Simulation summary

Crystal; Space group; Theory; Average volume per atom [Å^3/atom]
Ag9 Cu1; P4/mmm; r2SCAN; 16.7
Ge2 In3 Rh1 Y3; P6̄2m; r2SCAN; 21.9
NbRhPtCu; I-4m2; PET-MAD-S 1.6 (machine-learned potential); 14.5
Cd1 Pt5 Si1; P4/mmm; PBEsol; 15.6
Ru2 Si2 Sm1; I4/mmm; r2SCAN; 17.3
NiSn3; P63/m; LDA; 20.8
B1 Cr1 O4; I4̄; SevenNet-l3i5 (machine-learned potential); 13.2
Al4 As5 In3 P2; Cm; MACE-MPA-0 (machine-learned potential); 25.0
C4 Ge5 Si1; Cm; PET-OMat-S (machine-learned potential); 13.5
Bi1 Ir2 Sb1 Se2; P2₁; HSE06; 20.3
Co1 Ir1 La1; Imma; MACE-MPA-0 (machine-learned potential); 18.0
Cu2 Nb3 Sb6 Ta1; Fmm2; mBEEF; 19.1
Nb2 S10 Ta1 V1; Pm; HSE06+D3; 27.9
Co2 Ge2 Tm1; I4/mmm; PBEsol; 15.2
Ta1 Ti5; P2/m; HSE06; 17.5
Hf1 S3 Se3 Sn2; R3; PET-MAD-S 1.6+D3(BJ) (machine-learned potential); 24.3